According to ωB97M-V/SMD//B3LYP-D4, the first intermediate in the aqueous cleavage of the Si-C bond of SiF3-CH3 (a cluster model of a low-k organosilicate) by water (6 further explicit waters, in pure water, associative path; at this point: adduct) has a Si-C Wiberg bond order (bond to the leaving group) of 0.80, an intrinsic atomic orbital charge on the central Si of 1.92 e, an intrinsic atomic orbital charge on the leaving C of -0.94 e and a Si-O Wiberg bond order (new bond) of 0.57.
At the ωB97M-V/SMD//B3LYP-D4 level, the third transition state in the aqueous oxidation of the Si-C bond of SiF3-CH2SiH3 (a cluster model of SiC or SiCO) by HO2⁻ (3 further explicit waters, etchant at 1 mol/L, multistep oxidation; at this point: C-O forms, Si-C breaks, O-O breaks and H transfer) (remark: probably too high, as this functional overestimates saddles with a long O-O bond) shows a Si-C Wiberg bond order (bond to the leaving group) of 0.51, an intrinsic atomic orbital charge on the central Si of 1.88 e and an intrinsic atomic orbital charge on the leaving C of -1.02 e.
According to ωB97M-V/SMD//B3LYP-D4, the first transition state in the aqueous cleavage of the Si-C bond of SiF3-C(SiH3)3 (a cluster model of SiC or SiCO) by HF (3 further explicit waters, etchant at 1 mol/L, associative path; at this point: Si-F forms and H transfer) has a Si-C Wiberg bond order (bond to the leaving group) of 0.80, an intrinsic atomic orbital charge on the central Si of 1.98 e, an intrinsic atomic orbital charge on the leaving C of -1.46 e and a Si-F Wiberg bond order (forming bond) of 0.12.
At the ωB97M-V/SMD//B3LYP-D4 level, the second transition state in the aqueous cleavage of the Si-C bond of SiF3-CH2SiH3 (a cluster model of SiC or SiCO) by F⁻ with NH4⁺ (3 further explicit waters, etchant at 1 mol/L, its parts already together, associative path; at this point: Si-C breaks and H transfer) shows a Si-C Wiberg bond order (bond to the leaving group) of 0.36, an intrinsic atomic orbital charge on the central Si of 1.97 e and an intrinsic atomic orbital charge on the leaving C of -1.10 e.